Calculated properties

When GeOsSe in Pmn2₁ is calculated with DD-RSH-CAM with spin-orbit coupling, the calculated Eg^dir − Eg (DD-RSH-CAM) is 0.30 eV.

We ran DFT-r2SCAN on Mg26O25 in R-3 and found that its heat of formation is -2.89 eV/atom.